DFT results

At the r2SCAN+rVV10 level, C9H14AgN5S3 [P63/m] shows an Ag c-axis RMS displacement at 298 K of 0.172 Å, an rms displacement of Ag perpendicular to c at 298 K of 0.211 Å, a C c-axis RMS displacement at 298 K of 0.127 Å, an rms displacement of C perpendicular to c at 298 K of 0.149 Å, a N c-axis RMS displacement at 298 K of 0.137 Å and an rms displacement of N perpendicular to c at 298 K of 0.163 Å.

At the r²SCAN level, Mg1 O5 Se2 [No. 60] shows a r.m.s. amplitude of vibration of magnesium parallel to the a axis at 298 K of 0.090 Å, an RMS atomic displacement (Mg, b axis, 298 K) of 0.084 Å, a Mg c-axis RMS displacement at 298 K of 0.085 Å, a r.m.s. amplitude of vibration of selenium parallel to the a axis at 298 K of 0.077 Å, an RMS atomic displacement (Se, b axis, 298 K) of 0.081 Å and a Se c-axis RMS displacement at 298 K of 0.090 Å.

At the r²SCAN level, PdPtTeO6 [P-31c] shows an O c-axis RMS displacement at 298 K of 0.083 Å and an rms displacement of O perpendicular to c at 298 K of 0.073 Å.

According to r²SCAN, O6 Sc3 Y1 [No. 11] has a r.m.s. amplitude of vibration of oxygen parallel to the a axis at 298 K of 0.072 Å, an RMS atomic displacement (O, b axis, 298 K) of 0.070 Å and an O c-axis RMS displacement at 298 K of 0.068 Å.

At the r²SCAN level, Au1 S2 Ta1 [No. 187] shows an Au c-axis RMS displacement at 298 K of 0.064 Å, an rms displacement of Au perpendicular to c at 298 K of 0.136 Å, a Ta c-axis RMS displacement at 298 K of 0.055 Å, an rms displacement of Ta perpendicular to c at 298 K of 0.060 Å, a S c-axis RMS displacement at 298 K of 0.061 Å and an rms displacement of S perpendicular to c at 298 K of 0.071 Å.

At the r²SCAN level, O3 Sr1 Te1 [No. 14] shows a r.m.s. amplitude of vibration of strontium parallel to the a axis at 298 K of 0.100 Å, an RMS atomic displacement (Sr, b axis, 298 K) of 0.085 Å, a Sr c-axis RMS displacement at 298 K of 0.098 Å, a r.m.s. amplitude of vibration of tellurium parallel to the a axis at 298 K of 0.092 Å, an RMS atomic displacement (Te, b axis, 298 K) of 0.082 Å and a Te c-axis RMS displacement at 298 K of 0.090 Å.

According to r2SCAN+rVV10, Se2 Zr1 [No. 166] has a Zr c-axis RMS displacement at 298 K of 0.144 Å, an rms displacement of Zr perpendicular to c at 298 K of 0.089 Å, a Se c-axis RMS displacement at 298 K of 0.112 Å and an rms displacement of Se perpendicular to c at 298 K of 0.097 Å.

At the r²SCAN level, Mg1 O8 Si2 Sr3 [No. 15] shows a r.m.s. amplitude of vibration of strontium parallel to the a axis at 298 K of 0.105 Å, an RMS atomic displacement (Sr, b axis, 298 K) of 0.084 Å, a Sr c-axis RMS displacement at 298 K of 0.082 Å, a r.m.s. amplitude of vibration of magnesium parallel to the a axis at 298 K of 0.069 Å, an RMS atomic displacement (Mg, b axis, 298 K) of 0.073 Å and a Mg c-axis RMS displacement at 298 K of 0.078 Å.

At the r²SCAN level, YCuO3 [Pbcm] shows a r.m.s. amplitude of vibration of oxygen parallel to the a axis at 298 K of 0.082 Å, an RMS atomic displacement (O, b axis, 298 K) of 0.078 Å and an O c-axis RMS displacement at 298 K of 0.070 Å.

At the r2SCAN+rVV10 level, C14H12Co3N2O12 [No. 2] shows a r.m.s. amplitude of vibration of cobalt parallel to the a axis at 298 K of 0.096 Å, an RMS atomic displacement (Co, b axis, 298 K) of 0.095 Å, a Co c-axis RMS displacement at 298 K of 0.084 Å, a r.m.s. amplitude of vibration of carbon parallel to the a axis at 298 K of 0.096 Å, an RMS atomic displacement (C, b axis, 298 K) of 0.116 Å and a C c-axis RMS displacement at 298 K of 0.089 Å.

According to r2SCAN+rVV10, Cu6 Nb1 Ta1 Te8 [No. 115] has a Cu c-axis RMS displacement at 298 K of 0.115 Å, an rms displacement of Cu perpendicular to c at 298 K of 0.115 Å, a Ta c-axis RMS displacement at 298 K of 0.084 Å, an rms displacement of Ta perpendicular to c at 298 K of 0.084 Å, a Nb c-axis RMS displacement at 298 K of 0.083 Å and an rms displacement of Nb perpendicular to c at 298 K of 0.083 Å.

At the r²SCAN level, Cu1 Fe1 O3 S1 Sr2 [No. 129] shows an O c-axis RMS displacement at 298 K of 0.091 Å, an rms displacement of O perpendicular to c at 298 K of 0.087 Å, a S c-axis RMS displacement at 298 K of 0.091 Å and an rms displacement of S perpendicular to c at 298 K of 0.086 Å.

At the r2SCAN+rVV10 level, CsBaVS4 [Pnma] shows a r.m.s. amplitude of vibration of cesium parallel to the a axis at 298 K of 0.183 Å, an RMS atomic displacement (Cs, b axis, 298 K) of 0.139 Å, a Cs c-axis RMS displacement at 298 K of 0.148 Å, a r.m.s. amplitude of vibration of barium parallel to the a axis at 298 K of 0.123 Å, an RMS atomic displacement (Ba, b axis, 298 K) of 0.139 Å and a Ba c-axis RMS displacement at 298 K of 0.117 Å.

According to r2SCAN+U, Ni2 O4 Sr1 [No. 11] has a r.m.s. amplitude of vibration of oxygen parallel to the a axis at 298 K of 0.073 Å, an RMS atomic displacement (O, b axis, 298 K) of 0.080 Å and an O c-axis RMS displacement at 298 K of 0.080 Å.

According to r²SCAN, Cr1 S8 V4 [No. 194] has a Cr c-axis RMS displacement at 298 K of 0.063 Å, an rms displacement of Cr perpendicular to c at 298 K of 0.072 Å, a V c-axis RMS displacement at 298 K of 0.070 Å, an rms displacement of V perpendicular to c at 298 K of 0.064 Å, a S c-axis RMS displacement at 298 K of 0.074 Å and an rms displacement of S perpendicular to c at 298 K of 0.072 Å.

According to r²SCAN, CsLi2(OH)3 [P21/m] has a r.m.s. amplitude of vibration of oxygen parallel to the a axis at 298 K of 0.148 Å, an RMS atomic displacement (O, b axis, 298 K) of 0.120 Å, an O c-axis RMS displacement at 298 K of 0.141 Å, a r.m.s. amplitude of vibration of hydrogen parallel to the a axis at 298 K of 0.181 Å, an RMS atomic displacement (H, b axis, 298 K) of 0.199 Å and a H c-axis RMS displacement at 298 K of 0.175 Å.

At the r²SCAN level, Ag1 Cu3 F7 [No. 2] shows a r.m.s. amplitude of vibration of silver parallel to the a axis at 298 K of 0.135 Å, an RMS atomic displacement (Ag, b axis, 298 K) of 0.149 Å, an Ag c-axis RMS displacement at 298 K of 0.164 Å, a r.m.s. amplitude of vibration of copper parallel to the a axis at 298 K of 0.113 Å, an RMS atomic displacement (Cu, b axis, 298 K) of 0.126 Å and a Cu c-axis RMS displacement at 298 K of 0.103 Å.

According to r2SCAN+rVV10, Mn1 Te3 Y1 [No. 11] has a r.m.s. amplitude of vibration of tellurium parallel to the a axis at 298 K of 0.113 Å, an RMS atomic displacement (Te, b axis, 298 K) of 0.102 Å and a Te c-axis RMS displacement at 298 K of 0.100 Å.

According to r2SCAN+rVV10, C8H6O6Pb [No. 2] has a r.m.s. amplitude of vibration of carbon parallel to the a axis at 298 K of 0.132 Å, an RMS atomic displacement (C, b axis, 298 K) of 0.102 Å, a C c-axis RMS displacement at 298 K of 0.105 Å, a r.m.s. amplitude of vibration of oxygen parallel to the a axis at 298 K of 0.181 Å, an RMS atomic displacement (O, b axis, 298 K) of 0.116 Å and an O c-axis RMS displacement at 298 K of 0.116 Å.

According to r²SCAN, Ca1 Ge1 O5 Si1 [No. 15] has a r.m.s. amplitude of vibration of silicon parallel to the a axis at 298 K of 0.056 Å, an RMS atomic displacement (Si, b axis, 298 K) of 0.054 Å, a Si c-axis RMS displacement at 298 K of 0.059 Å, a r.m.s. amplitude of vibration of oxygen parallel to the a axis at 298 K of 0.075 Å, an RMS atomic displacement (O, b axis, 298 K) of 0.069 Å and an O c-axis RMS displacement at 298 K of 0.076 Å.

According to r²SCAN, ordered Ba0.75Sr0.25O [No. 65] has a r.m.s. amplitude of vibration of oxygen parallel to the a axis at 298 K of 0.112 Å, an RMS atomic displacement (O, b axis, 298 K) of 0.116 Å and an O c-axis RMS displacement at 298 K of 0.112 Å.

At the r2SCAN+rVV10 level, Ge2Te3 [P-31m] shows a Ge c-axis RMS displacement at 298 K of 0.156 Å, an rms displacement of Ge perpendicular to c at 298 K of 0.113 Å, a Te c-axis RMS displacement at 298 K of 0.136 Å and an rms displacement of Te perpendicular to c at 298 K of 0.118 Å.

At the r2SCAN+rVV10 level, Br6 Pa1 Tl2 [No. 14] shows a r.m.s. amplitude of vibration of thallium parallel to the a axis at 298 K of 0.227 Å, an RMS atomic displacement (Tl, b axis, 298 K) of 0.221 Å, a Tl c-axis RMS displacement at 298 K of 0.220 Å, a r.m.s. amplitude of vibration of protactinium parallel to the a axis at 298 K of 0.161 Å, an RMS atomic displacement (Pa, b axis, 298 K) of 0.169 Å and a Pa c-axis RMS displacement at 298 K of 0.155 Å.

At the r2SCAN+U level, Ba2 La2 Ni1 O12 Te2 [No. 148] shows a Te c-axis RMS displacement at 298 K of 0.062 Å, an rms displacement of Te perpendicular to c at 298 K of 0.055 Å, an O c-axis RMS displacement at 298 K of 0.094 Å and an rms displacement of O perpendicular to c at 298 K of 0.088 Å.